Calculated properties

Q: What does r2SCAN+rVV10 with HSE06 band edges give for Au(100) on Rb2CaH4(001) (remark: this method failed a lab check: a barrier's change between two metals on one substrate)?
A: The Schottky barrier Φn is 0.958 eV and the Schottky barrier Φp is 3.47 eV.

Q: What does r2SCAN+rVV10 with HSE06 band edges give for InGaN2(100) [wurtzite (11-20)] with a tetragonal BaTiO3(100) overlayer?
A: The valence band step from the substrate to the film is -1.24 eV and the conduction band step from the substrate to the film is 0.454 eV.

Task: estimate the r2SCAN meta-GGA result for Sr in Cu at 550 K.
Answer: free energy of solute segregation to grain boundaries -1.96 eV, minimum segregation energy -2.33 eV and excess volume per solute atom 20.6 Å³

Q: What does r2SCAN+rVV10 with HSE06 band edges give for SiO2(100) [P41212] with a Si2CN4(100) overlayer?
A: The valence band step from the substrate to the film is 2.17 eV and the conduction band step from the substrate to the film is 0.387 eV.

Task: estimate the r2SCAN+rVV10 with HSE06 band edges result for LaS(100) on BaMg2Sb2(0001) (remark: this method failed a lab check: a barrier's change between two metals on one substrate).
Answer: Schottky barrier Φn 0.112 eV and Schottky barrier Φp 1.05 eV

Q: What does r2SCAN+rVV10 give for Im-3m Mo(100) on Pca21 ZrO2(100) (remark: this method failed a lab check: work of separation)?
A: The work of separation W_sep is 2.44 J/m².

Task: estimate the r2SCAN+rVV10 with HSE06 band edges result for 1L-SnSe2/1L-HfNI (remark: this method failed a lab check: barrier for holes).
Answer: valence band step from the top layer to the bottom layer 1.28 eV

Task: estimate the r2SCAN+rVV10 result for Ba3As2O8(0001) with a Ba2MgWO6(111) overlayer.
Answer: work of separation W_sep 1.61 J/m², shortest distance across the interface 2.26 Å and interfacial dipole 0.690 eV

Task: estimate the r2SCAN+rVV10 result for Ti2GaC(0001) with a MnGa(101) overlayer.
Answer: shortest distance across the interface 2.61 Å

Q: What does r2SCAN+rVV10 give for Pnnm NiSb2(101) on I4/mmm Rb2HgO2(001)?
A: The shortest distance across the interface is 3.70 Å and the interfacial dipole is 1.75 eV.

Task: estimate the r2SCAN+rVV10 with HSE06 band edges result for Bi2Te3 on SnSe2.
Answer: conduction band step from the bottom layer to the top layer -0.0616 eV

Task: estimate the r2SCAN+rVV10 result for Os(10-11) with a Sn(110) overlayer.
Answer: work of separation W_sep 3.58 J/m², shortest distance across the interface 2.63 Å and contact potential difference V_CPD -0.850 eV

Q: What does r2SCAN+rVV10 with HSE06 band edges give for 1L-PtTe2/1L-ZrSeS (remark: unreliable, as it has next to no gap)?
A: The conduction band step from the bottom layer to the top layer is 0.660 eV.

Q: What does r2SCAN+rVV10 give for Bi4Si3O12(100) with a V3Ge(100) overlayer (remark: this method failed a lab check: work of separation)?
A: The work of separation W_sep is 2.63 J/m².

Task: estimate the r2SCAN+rVV10 result for PtTe2 monolayer on a Rh(111) electrode (remark: the sheet didn't stay whole).
Answer: work per unit area to rigidly separate the interface 2.04 J/m², out-of-plane spacing between the 2D layer and the electrode 2.34 Å, work function Φ of the contact 5.28 eV and E_vac(with sheet) − E_vac(without sheet) -0.501 eV

Task: estimate the r2SCAN+rVV10 result for ZnSe(100) with a Cr(100) overlayer, fit 2.
Answer: shortest distance across the interface 2.45 Å and interfacial dipole -2.48 eV

Task: estimate the a dielectric-dependent hybrid + SOC result for LaInO3/Ba0.5Sr0.5TiO3 on NdScO3(001).
Answer: valence band step from the second layer to the first layer -0.178 eV, calculated energy gap of the first layer 4.91 eV and calculated energy gap of the second layer 3.18 eV

Task: estimate the r2SCAN+rVV10 result for 1L-ZnPS3/1L-MgPSe3.
Answer: interlayer adhesion energy 12.7 meV Å⁻², d_interlayer 3.54 Å and interfacial dipole -0.0163 eV

Task: estimate the r2SCAN+rVV10 result for Mo(110) with a Pt2Si3(0001) overlayer, fit 2.
Answer: work of separation W_sep 3.96 J/m², shortest distance across the interface 2.41 Å and contact potential difference V_CPD -0.316 eV

Q: What does r2SCAN+rVV10 give for TbNiSb(110) with a TiO2(110) [P42/mnm] overlayer?
A: The work of separation W_sep is 1.58 J/m², the shortest distance across the interface is 2.13 Å and the interfacial dipole is 1.10 eV.

Task: estimate the r2SCAN+rVV10 with HSE06 band edges result for Fd-3m LiGa(110) on P21/c Sr2B2O5(001) (remark: this method failed a lab check: a barrier's change between two metals on one substrate).
Answer: Schottky barrier Φn 2.27 eV and Schottky barrier Φp 3.89 eV

Q: What does r2SCAN meta-GGA give for La3Ir on amorphous HfO2 (remark: a learned potential made the glass)?
A: The separated-electrode WF is 2.66 eV.

Q: What does r2SCAN+rVV10 give for F-43m AlSb(110) on Fm-3m MgO(100)?
A: The work of separation W_sep is 0.400 J/m², the shortest distance across the interface is 1.84 Å and the interfacial dipole is 2.20 eV.

Q: What does r2SCAN+rVV10 give for AgAuF4(100) with a Ta(110) overlayer (remark: this method failed a lab check: work of separation)?
A: The work of separation W_sep is 5.25 J/m².

Q: What does r2SCAN+rVV10 give for P-421c Pd4S(110) on P63mc MoN(10-11), fit 3?
A: The work of separation W_sep is 3.09 J/m², the shortest distance across the interface is 2.02 Å and the contact potential difference V_CPD is 1.04 eV.

Task: estimate the r2SCAN+rVV10 with HSE06 band edges result for Si(100) with a SrGa4O7(110) overlayer.
Answer: valence band step from the substrate to the film -3.48 eV and conduction band step from the substrate to the film -0.224 eV

Task: estimate the r2SCAN+rVV10 with HSE06 band edges result for monolayer ZrSe3 on ZrSiTe (remark: this method failed a lab check: a barrier's change between two contacts, against spectra).
Answer: Schottky barrier Φn 0.420 eV and Schottky barrier Φp 0.804 eV

Task: estimate the r2SCAN+rVV10 with HSE06 band edges result for cubic GeTe(100) with a PrOBr(001) overlayer (remark: 4f levels left out).
Answer: valence band step from the substrate to the film -3.41 eV and conduction band step from the substrate to the film 1.68 eV

Q: What does HSE06 + SOC give for In0.125Ga0.875Sb/AlSb on In0.125Ga0.875Sb(110)?
A: The conduction band step from the first layer to the second layer is 0.644 eV, the valence band step from the second layer to the first layer is 0.478 eV, the calculated energy gap of the first layer is 0.416 eV and the calculated energy gap of the second layer is 1.54 eV.

Q: What does r2SCAN+rVV10 give for KHgF3(100) with a SnS2(0001) overlayer?
A: The work of separation W_sep is 0.429 J/m², the shortest distance across the interface is 2.59 Å and the interfacial dipole is -0.500 eV.

Q: What does r2SCAN meta-GGA give for the V/ZnTe(110) interface?
A: The interfacial energy per unit area (γ_int) is 0.966 J/m².

Q: What does r2SCAN meta-GGA give for Mo3Zr on an a-Al2O3 substrate (remark: a learned potential made the glass)?
A: The separated-electrode WF is 3.57 eV and the unrelaxed Wad is 2.66 J/m².